{"compound": "Cs2GeI2Br4", "space_group": "I4/mmm", "method": "r²SCAN+rVV10", "formation energy from the elements [eV per atom]": -1.18}
{"compound": "La11Ni4Si6", "space_group": "C2/m, no. 12", "method": "r2SCAN", "density of electronic states at ε_F [per eV per atom]": 0.57}
{"compound": "Co2GeO3", "space_group": "P-1, no. 2", "method": "r²SCAN+U shifted to the HSE06 gap", "index of refraction at 589 nm along a principal axis tilted 38° from b": 2.20, "index of refraction at 589 nm for light polarized 39° from the c-axis": 2.38, "refractive index at 589 nm nearly normal to the bc plane": 2.49}
{"compound": "FeO15P5", "space_group": "P2_1/m, no. 11", "method": "r²SCAN+U+rVV10", "average QTAIM atomic volume of Fe [Å3]": 7.3, "average QTAIM atomic volume of P [Å3]": 2.8, "average QTAIM atomic volume of O [Å3]": 16.8}
{"compound": "Ba4Nb3O12V", "space_group": "Im-3m, no. 229", "method": "r²SCAN+U", "orbital-resolved DOS at E_F for Ba 5d (eV⁻¹ per Ba atom)": 0.027, "orbital-resolved DOS at E_F for Nb 4d (eV⁻¹ per Nb atom)": 0.77, "orbital-resolved DOS at E_F for V 3d (eV⁻¹ per V atom)": 0.079, "orbital-resolved DOS at E_F for O 2p (eV⁻¹ per O atom)": 0.042}
{"compound": "ThCr2Si2-type Co2S2Tl", "method": "r2SCAN", "orbital-resolved DOS at E_F for Tl 6s (eV⁻¹ per Tl atom)": 0.009, "orbital-resolved DOS at E_F for Tl 6p (eV⁻¹ per Tl atom)": 0.015, "orbital-resolved DOS at E_F for Co 3d (eV⁻¹ per Co atom)": 0.84, "orbital-resolved DOS at E_F for S 3p (eV⁻¹ per S atom)": 0.084}
{"compound": "Cl4FTa", "space_group": "I-4, no. 82", "method": "r²SCAN+rVV10", "basal-plane hole effective mass [mₑ]": 31, "c-axis hole mass m_h,c [mₑ]": 38}
{"compound": "C3Nb2Si3V4", "space_group": "C2/c, no. 15", "method": "r2SCAN", "orbital-resolved DOS at E_F for Nb 4d (eV⁻¹ per Nb atom)": 0.57, "orbital-resolved DOS at E_F for V 3d (eV⁻¹ per V atom)": 1.14, "orbital-resolved DOS at E_F for Si 3p (eV⁻¹ per Si atom)": 0.18, "orbital-resolved DOS at E_F for C 2p (eV⁻¹ per C atom)": 0.075}
{"compound": "InMnV6", "space_group": "Pm-3, no. 200", "method": "r2SCAN", "stiffness coefficient c11 [GPa]": 299, "stiffness coefficient c12 [GPa]": 84.8, "stiffness coefficient c44 [GPa]": 74.5}
{"compound": "Pd6SnTi5", "space_group": "Immm, no. 71", "method": "r2SCAN", "total spin magnetic moment with spin-orbit coupling [μB per formula unit]": 4.97}
{"compound": "MnNa2Se4Y", "space_group": "P2/m, no. 10", "method": "HSE06", "calculated band gap in one spin channel [eV]": 2.67}
{"compound": "InSc2Se", "space_group": "R-3m, no. 166", "method": "r2SCAN", "Sc–Se nearest-neighbor distance [Å]": 2.69, "Sc–In nearest-neighbor distance [Å]": 3.04}
{"compound": "Ga4PdSc", "space_group": "Cmcm, no. 63", "method": "r2SCAN", "n(Ga 4p) per atom summed over filled states": 2.1, "occupied Ga 4p band center relative to the Fermi level [eV]": -3.86}
{"compound": "AgFNiO4S", "space_group": "P-1, no. 2", "method": "r²SCAN+U", "average partial charge on silver by Bader partitioning [e]": 0.78, "average partial charge on nickel by Bader partitioning [e]": 1.49, "average partial charge on sulfur by Bader partitioning [e]": 4.06, "average partial charge on oxygen by Bader partitioning [e]": -1.39, "average partial charge on fluorine by Bader partitioning [e]": -0.75}
{"compound": "AlTe8Ti4", "space_group": "F-43m, no. 216", "method": "HSE06", "largest absolute integrated magnetization in any Ti atomic sphere [μB]": 0.75}
{"compound": "IrSnTe", "space_group": "P2_1, no. 4", "method": "r2SCAN", "average QTAIM atomic volume of Sn [Å3]": 20.9, "average QTAIM atomic volume of Ir [Å3]": 21.8, "average QTAIM atomic volume of Te [Å3]": 25.4}
{"compound": "Cr2FeNaO8", "space_group": "C2/m, no. 12", "method": "r²SCAN+U shifted to the HSE06 gap", "optical absorption edge at 1 μm⁻¹ (direct transitions only) [eV]": 3.32, "calculated energy difference ΔE (absorption onset minus band gap) [eV]": 0.22, "optical absorption edge at 10 μm⁻¹ (direct transitions only) [eV]": 3.41, "linear absorption coefficient (direct transitions, 589 nm) [per μm]": 0.00, "ideal solar conversion efficiency of a 0.5 micron thick PV cell without phonon-assisted absorption [%]": 2.3}
{"compound": "BaF11LiZr2", "space_group": "I4/m, no. 87", "method": "r²SCAN shifted to the HSE06 gap", "optical absorption edge at 1 μm⁻¹ (direct transitions only) [eV]": 8.33, "calculated energy difference ΔE (absorption onset minus band gap) [eV]": 0.03, "optical absorption edge at 10 μm⁻¹ (direct transitions only) [eV]": 8.62, "linear absorption coefficient (direct transitions, 589 nm) [per μm]": 0.00, "ideal solar conversion efficiency of a 0.5 micron thick PV cell without phonon-assisted absorption [%]": 0.0}
{"compound": "Bi5La8Zn", "space_group": "I-4, no. 82", "method": "r²SCAN+rVV10", "magnetic moment [μ_B/atom]": 0.11}
{"compound": "La3NbSb5", "space_group": "P6_3/mcm, no. 193", "method": "r²SCAN+rVV10", "interband ε_2 at 3 eV": 17, "interband ε_2 at 5 eV": 10}
{"compound": "NiPd2Pt", "space_group": "P4/mmm", "method": "r2SCAN", "orbital-resolved DOS at E_F for Ni 3d (eV⁻¹ per Ni atom)": 0.88, "orbital-resolved DOS at E_F for Pd 4d (eV⁻¹ per Pd atom)": 0.62, "orbital-resolved DOS at E_F for Pt 5d (eV⁻¹ per Pt atom)": 0.68}
{"compound": "Ge2SiV5", "space_group": "I4/mcm, no. 140", "method": "r2SCAN", "V_zz(Ge) [×10²¹ V/m²]": 7.59, "EFG asymmetry (Ge)": 0.45, "abs(C_Q) for Ge [MHz]": 36.0, "highest Ge NQR frequency [MHz]": 5.90, "V_zz(Si) [×10²¹ V/m²]": 2.46, "EFG asymmetry (Si)": 0.00}
{"compound": "K2PbSe4Zn2", "space_group": "C2/m, no. 12", "method": "r²SCAN+rVV10 shifted to the HSE06 gap", "calculated energy difference ΔE (absorption onset minus band gap) [eV]": 0.70, "optical absorption edge at 10 μm⁻¹ (direct transitions only) [eV]": 3.35, "linear absorption coefficient (direct transitions, 589 nm) [per μm]": 0.00, "ideal solar conversion efficiency of a 0.5 micron thick PV cell without phonon-assisted absorption [%]": 7.3}
{"compound": "CCuO5Sr2", "space_group": "I4/m, no. 87", "method": "r2SCAN", "electron effective mass in the ab plane [mₑ]": 0.74, "effective electron mass in the c direction [mₑ]": 8.7}
{"compound": "HoNa2S4Y", "space_group": "P2/m, no. 10", "method": "r²SCAN shifted to the HSE06 gap", "remark": "4f levels left out", "optical absorption edge at 1 μm⁻¹ (direct transitions only) [eV]": 4.06, "calculated energy difference ΔE (absorption onset minus band gap) [eV]": 0.83, "optical absorption edge at 10 μm⁻¹ (direct transitions only) [eV]": 4.11, "linear absorption coefficient (direct transitions, 589 nm) [per μm]": 0.00, "ideal solar conversion efficiency of a 0.5 micron thick PV cell without phonon-assisted absorption [%]": 0.0}
{"compound": "Ca3Sb4Zn2", "space_group": "C2/m, no. 12", "method": "r²SCAN+rVV10", "average imaginary part of the interband relative permittivity (800–2500 nm)": 17}
{"compound": "Fe3NiSb4", "space_group": "P2/m, no. 10", "method": "r2SCAN", "logarithmic volume derivative of the magnetic moment": 1.31, "bulk modulus under hydrostatic loading [GPa]": 82.0}
{"compound": "BaNi2Sn2", "space_group": "C2/m", "method": "r2SCAN", "400–700 nm absorption cross section per volume of a sphere in water in the small-particle limit [μm²/μm³]": 24, "700–1350 nm absorption cross section per volume of a sphere in water in the small-particle limit [μm²/μm³]": 7.0}
{"compound": "(C6H8N2)(C6Br2F4)", "space_group": "P-1, no. 2", "method": "HSE06", "calculated E_gap [eV]": 4.20}
{"compound": "GaInLa2Pd4", "space_group": "P-3m1, no. 164", "method": "r2SCAN", "400–700 nm absorption cross section per volume of a sphere in water in the small-particle limit [μm²/μm³]": 24, "700–1350 nm absorption cross section per volume of a sphere in water in the small-particle limit [μm²/μm³]": 6.0}
{"compound": "CuGeHo", "space_group": "P6_3mc, no. 186", "method": "r2SCAN", "Drude plasma frequency [eV]": 2.07, "Fermi velocity v_F (rms) [×10⁵ m/s]": 4.78, "electrical resistivity times electron MFP [×10⁻¹⁶ Ω m²]": 60.4, "min. plasma freq. [eV]": 1.32, "largest principal value of ω_p [eV]": 2.35, "best-axis ρλ [×10⁻¹⁶ Ω m²]": 48.0}
{"compound": "C4H9Br2NO2", "space_group": "P2_12_12_1, no. 19", "method": "r2SCAN", "r2SCAN gap without SOC [eV]": 4.67}